Simulation summary

With DFT (r2SCAN), we obtain for TaSiC2 in R3m a N(E) within ~0.4 eV of EF of 0.317 states/eV per atom.